First-principles data

| Crystal | Symmetry | Functional | Remark | Result |
|---|---|---|---|---|
| PtCdSi | Pnma | r2SCAN meta-GGA | - | density 10.95 g/cm³; energy above competing phases 117 meV/atom; cohesive energy 4.16 eV/atom; states at Fermi level 0.28 per eV per atom |
| SrInBi (101) | Pnma | r²SCAN+rVV10 | - | work function 3.31 eV |
| HfZr2Ir | I-42m | r2SCAN meta-GGA | - | shear modulus 31 GPa; Young's modulus 86 GPa |
| V4Zn5 | I4/mmm | r²SCAN+rVV10 | the magnetic order is undecided | magnetic moment 0.00 μB per atom |
| Cu24P7NSe16S16 | Cm | HSEsol | - | calculated band gap with spin-orbit coupling 0.97 eV; density 5.06 g/cm³; energy above competing phases 75 meV/atom |
| Ca16Ge16PN31 (001) | C2 | r2SCAN meta-GGA | - | surface energy 1.43 J/m² |
| Mg2CdO3 | P-3m1 | r2SCAN meta-GGA | - | bulk modulus 158 GPa |
| Zr2Ni3As3 | Pnma | r2SCAN meta-GGA | - | density 7.88 g/cm³; energy above competing phases -34 meV/atom; cohesive energy 5.10 eV/atom; states at Fermi level 0.51 per eV per atom |